Relaxed structures from a DFT study of an O vacancy near the interface of orthorhombic HfO2(100) on amorphous SiO2

They can include metastable forms and reference structures, such as a clean host or a free molecule. Learned potentials proposed many of the starting structures, and made any amorphous part.

A periodic cell (Hf100O347Si74, charge +1, net moment 1 μB), relaxed in HSE06:
521
Lattice="11.312 11.2991 0 -11.2096 11.2991 0 0 0 25.829" pbc="T T T"
O -1.625 7.965 0.006
O -0.098 10.226 0.032
O 2.928 17.335 0.047
O -1.545 19.28 0.024
O 6.764 12.366 0.139
O -0.022 21.498 0.067
O 2.861 6 0.185
O 4.933 7.635 0.227
O -6.299 7.66 0.212
O -4.488 12.397 0.153
O 0.326 6.76 0.325
O 7.24 8.839 0.251
O -4.007 8.864 0.282
O -1.924 13.225 0.291
O 9.323 13.198 0.29
O 0.442 18.097 0.258
O -8.797 10.941 0.407
O 2.446 10.919 0.37
O -6.339 15.45 0.413
O 4.919 15.453 0.411
Hf -8.815 13.14 0.949
Hf 2.446 13.139 0.94
Hf -2.117 15.436 0.933
Hf -2.197 4.109 0.957
Hf 1.073 4.956 0.962
Hf 1.172 16.294 0.953
Hf -7.684 9.327 1.108
Hf 3.542 9.291 1.082
Hf -0.017 8.573 1.183
Hf 4.656 17.189 1.248
Hf 0.053 19.853 1.222
Hf 4.618 5.868 1.299
Hf -4.449 10.704 1.261
Hf 6.805 10.676 1.256
Hf -5.326 14.102 1.349
Hf 5.924 14.092 1.345
Hf -3.075 7.377 1.407
Hf -0.786 11.912 1.427
Hf 10.469 11.904 1.441
Hf -3.014 18.681 1.395
O -2.503 10.722 1.755
O 8.756 10.707 1.753
O -6.989 12.913 1.781
O 4.269 12.908 1.78
O -0.325 15.034 1.829
O -0.408 3.698 1.854
O -4.726 6.189 1.876
O 1.845 8.43 1.891
O -4.651 17.49 1.871
O 1.933 19.739 1.879
O 0.941 1.095 2.449
O 2.007 3.398 2.427
O -5.944 10.061 2.398
O 5.306 10.057 2.39
O 0.99 12.393 2.438
O -3.534 14.634 2.405
O 7.705 14.622 2.416
O 2.064 14.683 2.433
O -2.42 5.592 2.58
O -7.097 7.872 2.648
O -1.379 7.905 2.551
O 4.144 7.883 2.643
O -2.35 16.898 2.563
O 3.205 16.865 2.577
O -1.337 19.209 2.563
O 3.213 5.569 2.67
O -0.27 10.192 2.667
O -4.749 12.326 2.72
O 6.509 12.314 2.717
O -0.217 21.491 2.688
O 0.714 6.117 2.943
O 0.754 17.469 2.912
O -3.782 8.639 2.994
O 7.473 8.653 2.974
O -8.238 10.685 3.028
O 3.013 10.689 3.012
O -5.918 15.311 3.021
O 5.327 15.311 3.02
O -1.498 1.624 3.111
O -1.438 12.942 3.097
Hf 0.255 2.84 3.612
Hf -4.243 5.1 3.639
Hf 2.41 7.297 3.608
Hf -6.614 11.82 3.604
Hf 4.638 11.813 3.593
Hf 0.309 14.142 3.597
Hf -4.174 16.398 3.633
Hf 2.47 18.606 3.603
Hf -2.023 9.66 3.709
Hf 9.233 9.662 3.714
Hf 3.418 4.06 4.015
Hf -1.002 6.277 4.014
Hf -5.624 8.56 3.968
Hf 5.631 8.559 3.955
Hf -9.998 10.84 3.984
Hf 1.259 10.836 3.97
Hf -3.285 13.114 4.008
Hf 7.964 13.109 4.016
Hf 3.465 15.363 3.985
Hf -0.949 17.586 4.015
O -0.963 4.224 4.523
O -5.459 6.506 4.486
O 5.808 6.504 4.474
O 1.25 8.755 4.501
O -3.188 11.065 4.524
O 8.071 11.064 4.532
O -7.724 13.267 4.463
O 3.542 13.277 4.454
O -0.899 15.534 4.512
O 1.307 20.053 4.502
O 0.509 1.286 5.019
O -1.731 8.077 5.046
O -6.213 10.323 5.014
O 5.05 10.32 5.007
O 0.565 12.588 5.006
O -3.932 14.859 5.04
O 7.319 14.86 5.047
O 2.737 5.807 5.114
O 2.799 17.105 5.076
O -1.677 19.378 5.052
O 1.668 3.538 5.21
O -2.831 5.809 5.204
O 3.93 8.053 5.238
O -0.586 10.342 5.242
O 1.722 14.843 5.207
O -2.771 17.109 5.198
O -7.334 8.056 5.254
O -5.054 12.599 5.301
O 6.208 12.599 5.307
O -0.532 21.638 5.262
O 0.17 6.515 5.719
O -4.337 8.8 5.681
O 6.927 8.797 5.675
O -8.805 11.05 5.722
O 2.463 11.055 5.704
O -2.075 13.329 5.743
O -6.551 15.554 5.711
O 4.7 15.555 5.711
O 0.234 17.818 5.716
O 9.174 13.325 5.757
Hf -2.201 4.073 6.283
Hf 4.554 6.324 6.26
Hf 0.07 8.599 6.25
Hf -4.438 10.857 6.266
Hf 6.823 10.855 6.266
Hf -8.922 13.094 6.269
Hf 2.346 13.098 6.254
Hf -2.139 15.373 6.276
Hf 4.6 17.619 6.265
Hf 0.122 19.9 6.262
Hf 1.351 5.115 6.646
Hf -3.183 7.4 6.586
Hf -7.629 9.643 6.612
Hf 3.635 9.642 6.594
Hf -0.888 11.93 6.592
Hf 10.363 11.929 6.608
Hf -5.378 14.169 6.647
Hf 5.875 14.173 6.649
Hf 1.406 16.414 6.645
Hf -3.125 18.702 6.586
O -4.877 6.219 7.117
O 1.912 8.524 7.122
O -4.81 17.509 7.103
O 1.952 19.837 7.149
O -0.372 3.964 7.165
O -2.623 10.796 7.162
O 8.634 10.789 7.173
O -7.103 13.043 7.186
O 4.159 13.04 7.178
O -0.313 15.266 7.163
O 0.82 1.137 7.585
O -1.405 7.933 7.626
O -5.875 10.211 7.635
O 5.39 10.204 7.629
O 0.881 12.439 7.573
O -1.346 19.234 7.638
O 3.141 5.64 7.674
O -3.602 14.728 7.69
O 7.647 14.733 7.705
O 3.181 16.955 7.67
O -2.531 5.67 7.82
O 4.263 7.944 7.834
O -0.265 10.176 7.793
O -2.46 16.967 7.821
O -0.222 21.477 7.824
O 1.979 3.377 7.906
O -7.013 7.956 7.865
O -4.713 12.457 7.938
O 6.544 12.458 7.947
O 2.033 14.686 7.918
O 0.762 6.242 8.334
O -3.77 8.535 8.331
O 7.504 8.532 8.329
O 0.813 17.544 8.342
O -1.528 1.74 8.424
O -8.199 10.785 8.379
O 3.067 10.78 8.355
O -1.466 13.045 8.407
O -5.97 15.242 8.409
O 5.278 15.25 8.416
Hf 2.495 7.401 8.848
Hf 0.177 2.872 8.925
Hf -4.355 5.203 8.898
Hf -2.071 9.698 8.855
Hf 9.187 9.703 8.873
Hf -6.487 11.937 8.932
Hf 4.768 11.939 8.928
Hf 0.236 14.171 8.925
Hf -4.284 16.493 8.884
Hf 2.538 18.701 8.875
Hf 1.219 10.785 9.125
Hf -1.099 6.391 9.163
Hf -10.045 10.774 9.152
Hf -1.039 17.7 9.178
Hf 3.411 4.02 9.321
Hf -5.587 8.669 9.289
Hf 5.682 8.668 9.268
Hf -3.304 13.206 9.317
Hf 7.942 13.22 9.332
Hf 3.462 15.324 9.346
O 1.212 8.735 9.635
O -5.602 6.58 9.692
O 5.686 6.575 9.671
O 1.254 20.024 9.682
O -1.003 4.326 9.806
O -0.915 15.637 9.826
O -3.02 11.21 9.942
O 8.236 11.219 9.954
O -7.685 13.248 9.994
O 3.567 13.253 9.971
O 0.638 1.219 10.096
O 0.683 12.518 10.085
O 2.729 5.814 10.228
O -1.703 8.135 10.214
O -6.103 10.439 10.223
O 5.146 10.43 10.214
O 2.767 17.118 10.249
O -1.65 19.439 10.237
O -0.593 10.34 10.327
O -2.89 5.953 10.384
O -3.926 14.99 10.367
O 7.316 15.003 10.391
O -2.825 17.245 10.383
O -0.55 21.644 10.372
O 3.875 8.162 10.501
O 1.594 3.535 10.582
O -7.403 8.188 10.572
O -5.043 12.743 10.583
O 6.202 12.753 10.592
O 1.654 14.826 10.622
O 0 6.539 10.985
O -4.291 8.914 10.958
O 6.969 8.913 10.954
O -6.568 15.591 11.021
O 4.677 15.597 11.049
O 0.059 17.853 11.024
O -2.168 2.2 11.147
O -9.029 10.8 11.129
O 2.263 10.813 11.092
O -2.092 13.493 11.121
Hf 4.454 6.377 11.405
Hf 0.122 8.628 11.4
Hf 4.484 17.694 11.446
Hf 0.162 19.942 11.449
Hf -2.261 4.263 11.475
Hf -9.051 12.846 11.492
Hf 2.215 12.845 11.489
Hf -2.2 15.547 11.47
Hf -4.549 10.912 11.642
Hf 6.7 10.928 11.63
Hf -1.258 11.703 11.652
Hf 9.975 11.714 11.681
Hf 1.243 5.263 11.81
Hf -3.06 7.532 11.834
Hf -3.012 18.827 11.832
Hf 1.266 16.541 11.85
Hf -5.325 14.315 12.039
Hf 5.936 14.343 12.089
O -4.84 17.632 12.137
O -4.909 6.347 12.157
O 1.815 8.184 12.255
Hf 3.337 9.448 12.257
Hf -7.957 9.494 12.364
O 1.829 19.554 12.375
O -0.437 3.994 12.463
O -0.4 15.263 12.514
O 0.263 1.488 12.613
O -2.819 11.042 12.561
O 8.417 11.034 12.581
O 0.342 12.771 12.592
O 3.028 5.768 12.797
O 3.024 17.118 12.822
O -1.382 8.146 12.857
O -0.285 10.274 12.897
O -7.767 12.221 12.941
O 3.507 12.315 12.942
O -1.356 19.468 12.903
O -2.5 5.78 12.977
O 5.153 10.348 13.016
O -2.455 17.067 12.973
O -0.28 21.611 12.977
O 4.607 7.704 13.129
O -6.092 10.325 13.072
O -5.141 12.538 13.079
O 6.117 12.556 13.094
O -3.771 15.063 13.149
O 1.916 3.252 13.191
O -6.668 7.705 13.201
O 7.504 15.085 13.205
O 1.94 14.57 13.284
Si 0.292 2.898 13.376
Si 0.332 14.149 13.413
O -3.983 8.238 13.541
O -6.675 14.653 13.534
Si -5.175 7.202 13.577
Si 6.08 7.186 13.552
O 7.27 8.223 13.551
O 4.59 14.731 13.569
O 0.823 5.808 13.743
Si 4.821 11.791 13.735
Si -6.425 11.788 13.751
O 0.83 17.125 13.779
Si -0.916 9.238 13.986
Si -0.938 20.57 14.038
Si -3.458 5.127 14.135
O 2.737 9.818 14.133
Si -3.441 16.391 14.092
Si 3.166 3.465 14.329
Si 2.301 6.076 14.284
O -8.571 9.861 14.292
Si 2.303 17.415 14.319
Si 3.225 14.811 14.38
O -4.786 5.981 14.614
O -4.762 17.251 14.584
O 0.351 8.675 14.795
O -0.189 2.797 14.867
O -0.237 13.926 14.86
O 0.314 20.045 14.907
O 2.9 4.831 15.134
Si 1.925 8.874 15.136
O -2.032 9.572 15.106
O 2.578 7.388 15.155
O 9.16 9.602 15.183
O 2.949 16.192 15.164
O 2.521 18.716 15.24
Si 1.883 20.206 15.233
O -6.452 11.948 15.38
O 4.801 11.91 15.363
O -8.381 13.587 15.403
O -2.586 16.13 15.436
O -2.585 4.944 15.484
O 2.966 13.669 15.496
O 0.44 11.562 15.978
Si 0.042 1.777 16.125
Si -0.213 13.012 16.189
Si -7.153 13.086 16.326
Si 4.211 13.085 16.336
O -1.891 18.529 16.283
O -1.739 7.305 16.419
O 9.82 12.713 16.55
O 5.26 14.326 16.5
O -6.233 14.424 16.497
Si -2.009 8.899 16.59
O -1.762 12.796 16.598
Si -2.152 20.093 16.588
Si -1.812 5.72 16.691
O 1.865 9.482 16.654
Si -1.91 16.958 16.654
O 1.775 20.757 16.828
O -0.399 4.976 16.965
O -0.49 16.269 17.025
Si 0.635 10.412 17.128
O 0.77 2.669 17.271
O 0.556 13.888 17.309
O 7.688 14.108 17.309
O -3.793 14.324 17.26
O -3.433 9.123 17.381
O 7.66 9.061 17.398
O -0.767 9.603 17.376
O -0.89 20.584 17.53
Si 6.25 14.704 17.715
Si -5.244 14.843 17.699
O -7.597 12.654 17.836
O 3.781 12.673 17.849
Si 8.971 13.29 17.8
Si -2.605 13.415 17.824
Si 0.58 21.121 17.801
Si -0.081 3.806 18.049
O -2.502 5.497 18.127
Si -0.225 15.064 18.093
O 6.31 16.284 18.078
O -5.192 16.412 18.111
O -2.665 16.829 18.058
O -10.803 11.35 18.422
O 1.004 11.213 18.487
O -1.38 3 18.625
O 8.508 12.021 18.669
O -3.269 12.225 18.679
O -1.581 14.361 18.663
Si -4.125 8.855 18.84
Si 6.966 8.838 18.876
Si -3.84 5.722 18.963
O 5.728 13.925 19.033
O -5.719 14.016 19
Si -3.951 17.05 18.968
O -5.736 9.044 19.147
O -3.954 7.3 19.178
O 5.366 8.995 19.174
O 0.732 4.348 19.3
O 7.227 7.316 19.28
Si -7.025 13.13 19.3
Si 4.364 13.104 19.312
O 0.647 15.587 19.324
O 1.415 18.122 19.549
O 0.884 20.661 19.495
O 1.237 6.917 19.692
O -3.379 9.856 19.873
O 7.69 9.861 19.9
Si 0.349 10.945 19.937
Si -2.769 11.348 19.936
O -1.185 11.347 19.909
Si 0.324 22.241 19.994
O 0.465 9.369 20.149
Si 8.521 11.22 20.051
O -6.58 11.819 20.108
O 4.757 11.781 20.122
O -7.982 13.947 20.344
O 3.426 13.957 20.339
Si 1.205 16.688 20.318
O -3.743 5.048 20.42
Si 1.192 5.444 20.354
O -8.105 8.655 20.372
O 3.015 8.732 20.437
O -3.788 16.307 20.38
Si 1.687 19.464 20.381
O 10.036 10.795 20.453
Si 1.485 8.235 20.6
Si 4.619 8.743 20.615
Si -6.482 8.765 20.572
O 2.682 5.127 20.862
O 2.649 16.338 20.895
O -10.104 11.595 21.109
O 1.037 11.789 21.112
O 8.03 12.192 21.209
O -6.129 15.535 21.223
O 5.142 15.715 21.159
O -5.972 7.432 21.32
O 5.124 7.388 21.343
O -3.199 12.098 21.277
Si 3.539 3.884 21.391
Si 3.652 15.193 21.392
O 0.219 16.938 21.576
O 0.226 5.468 21.657
O -6.157 9.91 21.665
O 5.031 9.869 21.708
Si 4.726 11.441 21.706
Si -6.507 11.474 21.689
Si -4.633 15.863 21.677
Si 6.649 15.918 21.671
O 0.893 19.425 21.787
O 1.032 7.907 22.118
O -3.923 14.53 22.226
O 7.239 14.534 22.23
O 3.309 11.746 22.348
O -7.913 11.693 22.397
Si -3.936 12.937 22.404
Si 7.284 12.945 22.401
Si 1.739 11.983 22.537
O 5.81 12.312 22.523
O -5.449 12.381 22.488
Si -9.476 11.901 22.587
Si 0.45 18.093 22.697
O -4.723 5.758 22.824
Si 0.442 6.572 22.831
O -4.733 17.029 22.797
Si -5.728 7.028 22.876
Si 5.439 6.976 22.881
O 3.28 3.666 22.977
O 3.457 14.963 22.989
O 1.365 2.078 23.111
O 1.458 13.461 23.131
O 1.226 10.902 23.639
O 1.706 17.823 23.638
O 4.188 18.033 23.605
O -0.857 18.14 23.63
O 4.077 6.64 23.661
O -0.928 6.709 23.663
O -5.031 8.229 23.733
O 6.158 8.175 23.726
O -10.014 10.832 23.674
O -3.116 12.681 23.776
O 8.144 12.697 23.752
O 1.604 6.184 23.864
Si 2.461 2.837 24.103
Si 2.585 14.16 24.109
Si 2.913 18.35 24.589
Si 2.812 6.929 24.663
O -7.929 13.036 24.926
O 3.374 13.048 24.945
O 2.65 8.459 25.147
O 2.779 19.857 25.134
Si -5.367 8.696 25.228
Si 5.862 8.659 25.222
Si 1.142 11.07 25.226
Si -1.041 17.759 25.226
Si -1.131 6.418 25.259
Si -10.102 11.046 25.264
Si -3.293 13.233 25.257
Si 7.957 13.209 25.251
O 1.835 3.563 25.464
O -0.641 4.775 25.518
O 1.94 14.893 25.466
O -0.548 16.122 25.483
O -6.035 10.12 25.613
O 5.196 10.085 25.606
O -3.781 14.733 25.599
O 7.463 14.706 25.607
O 0.638 12.536 25.747
O 0.58 1.213 25.751
O -2.675 5.88 25.813
O -2.59 17.203 25.778
